First-principles data

crystal & symmetry & system & functional & result & observed \\
\hline
GeBiSbSe4 & R3m & - & rVV10 & min. optical phonon freq. at Γ (imag. as negative) 37.10 cm^-1 & - \\
Ga6N5P & #156 & - & GFN1-xTB (tight binding) & min. optical phonon freq. at Γ (imag. as negative) 43.28 cm^-1 & - \\
In2GaScN4 & #111 & - & PBEsol & min. optical phonon freq. at Γ (imag. as negative) 114.3 cm^-1; average ε_∞ 7.105; direction-averaged n(0) 2.666 & - \\
TiMoSi2 & #187 & - & PBE & min. optical phonon freq. at Γ (imag. as negative) 171.7 cm^-1 & - \\
HfTi3TaN5 & R3m & - & SevenNet-l3i5 (machine-learned potential) & min. optical phonon freq. at Γ (imag. as negative) 64.72 cm^-1 & - \\
GaInBAs3 & #156 & - & PET-OMAD-S (machine-learned potential) & min. optical phonon freq. at Γ (imag. as negative) 43.81 cm^-1 & - \\
PdCo3 & #44 & - & SevenNet-0 (machine-learned potential) & min. optical phonon freq. at Γ (imag. as negative) 89.19 cm^-1 & - \\
CdCl2 & R-3m & - & r2SCAN+D3(BJ)-ATM & min. optical phonon freq. at Γ (imag. as negative) 133.7 cm^-1; average ε_∞ 3.240; direction-averaged n(0) 1.800; n_e − n_o -0.152 & refractive index = 1.85 (at 589 nm, middle principal value) \\
InSbSTe2 & - & two-dimensional (2D) nanosheet, same cell size and shape as BiSbSTe2 & PBE & min. optical phonon freq. at Γ (imag. as negative) 22.69 cm^-1 & - \\
ordered Zr0.5Ti0.5O2 & #65 & biaxial ε_∥ = +1.6%, (100) plane & rigid-ion Morse (force field) & min. optical phonon freq. at Γ (imag. as negative) 151.0 cm^-1 & - \\
B2AsSb & P3m1 & - & PBEsol & min. optical phonon freq. at Γ (imag. as negative) 104.8 cm^-1 & - \\
ordered Ge0.25Si0.75 & #115 & biaxial ε_∥ = +1.5%, (100) plane & Tersoff (force field) & min. optical phonon freq. at Γ (imag. as negative) 208.8 cm^-1 & - \\
skutterudite Ru4CeP12 & - & under 8 GPa pressure & LDA & min. optical phonon freq. at Γ (imag. as negative) 97.29 cm^-1 & - \\
1T-PtSe2 & - & -4.5% biaxial (0001) strain at constant perpendicular cell length & rev-vdW-DF2 & min. optical phonon freq. at Γ (imag. as negative) 171.8 cm^-1 & - \\
Al3GaZn6O12 & #8 & - & MACE-MPA-0 (machine-learned potential) & min. optical phonon freq. at Γ (imag. as negative) 64.38 cm^-1 & - \\
CoNi3Si8 & Pmmm & -2% biaxial strain in the (001) plane & PBE & min. optical phonon freq. at Γ (imag. as negative) 125.8 cm^-1 & - \\
RuAsN & #31 & - & PBEsol & min. optical phonon freq. at Γ (imag. as negative) 142.2 cm^-1 & - \\
MgZnO2 & P3m1 & +4.5% shear strain between [1-100] and [11-20] & PBE & min. optical phonon freq. at Γ (imag. as negative) 125.5 cm^-1 & - \\
Ni9PtFeMn & #99 & - & PET-OMat-S (machine-learned potential) & min. optical phonon freq. at Γ (imag. as negative) 92.18 cm^-1 & - \\
Al4TeSe2S & P3m1 & - & PBE+D3(BJ) & min. optical phonon freq. at Γ (imag. as negative) 21.81 cm^-1 & - \\
gamma-AlTi & - & - & PBE & min. optical phonon freq. at Γ (imag. as negative) 262.1 cm^-1 & - \\
MgPbSeTe & #160 & - & PBEsol & min. optical phonon freq. at Γ (imag. as negative) 64.10 cm^-1 & - \\
Ba2AgSb & Fm-3m & - & TPSS & min. optical phonon freq. at Γ (imag. as negative) 57.29 cm^-1 & - \\
CaF2-type NiSi2 & - & biaxial ε_∥ = +1.5%, (001) plane & PBEsol & min. optical phonon freq. at Γ (imag. as negative) 301.9 cm^-1 & - \\